Calculated properties

(010)-oriented Ga3PAsSb surface [No. 8], t_film = 6.2 Å; GGA-PBE; ionization potential: 4.96 eV
CsI, (110) thin film, ~10 Å thick; DFT-LDA; ionization potential: 4.81 eV
(010)-oriented SiO2 surface [No. 33], t_film = 14.3 Å; HSE06@PBE; ionization potential: 9.46 eV [observed: SiO2 (amorphous): ionisation energy = 9.4 eV]
(010)-oriented ordered Zr0.5Hf0.5O2 surface [No. 59], t_film = 3.5 Å; r²SCAN; ionization potential: 6.42 eV
GeAsSe [No. 52], two-dimensional crystal, 1-layer; DFT-LDA; ionization potential: 5.86 eV
Mg3CdI8, sheet; GGA-PBE; ionization potential: 6.42 eV
Ga6Se5S, sheet; SCAN (remark: doubtful); ionization potential: 6.20 eV
epsilon-MoO3, two-dimensional crystal, 1-layer; rev-vdW-DF2; ionization potential: 8.68 eV [observed: MoO3 (Pnma): ionisation energy = 9.5 eV]
(11-20)-oriented ordered In0.5Al0.5P0.5As0.5 surface [No. 160], t_film = 8.1 Å; DFT-LDA; ionization potential: 5.54 eV
(010)-oriented ordered Ge0.5SiSn0.5C surface [No. 8], t_film = 3.4 Å; r²SCAN; ionization potential: 5.18 eV
(110)-oriented zinc-blende Sn0.5Ge0.5 surface, 4.3 Å film with H-terminated surfaces; GGA-PBEsol; ionization potential: 4.88 eV
antifluorite Li2S [Fm-3m], (111) surface, 13.2 Å film; GGA-PBEsol; ionization potential: 4.67 eV
CdGeAs2, (110) thin film, slab thickness of about 8 Å, indexed in the ordered cell, As atoms nearest the surface replaced with N; GGA-PBEsol; ionization potential: 4.97 eV
BiSbSeTe2 [No. 160], two-dimensional crystal, 2-layer; HSE (remark: doubtful); ionization potential: 5.76 eV
(11-20)-oriented CSi3 surface [No. 156], t_film = 6.8 Å; GGA-PBE; ionization potential: 4.70 eV
ThPdSn [F-43m], (110) surface, 9.5 Å film; GGA-PBEsol; ionization potential: 3.47 eV
(11-20)-oriented ordered ZrCoP0.5Sb0.5 surface [No. 160], t_film = 4.2 Å; GGA-PBE; ionization potential: 3.55 eV
Ga2TeS, sheet; GGA-PBEsol (remark: doubtful); ionization potential: 5.46 eV
(110)-oriented ordered Rb0.5K0.5Br0.5I0.5 surface [No. 123], t_film = 7.1 Å; GGA-PBE; ionization potential: 5.80 eV
Pb3SSeTe [I4mm], (100) surface, 6.5 Å film; HSE; ionization potential: 4.78 eV
HfSiO4 [Cmmm], (010) surface, 9.8 Å film; GGA-PBEsol; ionization potential: 6.80 eV
BN [No. 42], two-dimensional crystal, 4-layer; r2SCAN+rVV10; ionization potential: 5.92 eV
(010)-oriented ordered ZnS0.5Se0.5 surface [No. 8], t_film = 5.8 Å; GGA-PBE; ionization potential: 5.70 eV
SnZnS2 [No. 160], two-dimensional crystal, 4-layer; rev-vdW-DF2 (remark: doubtful); ionization potential: 4.80 eV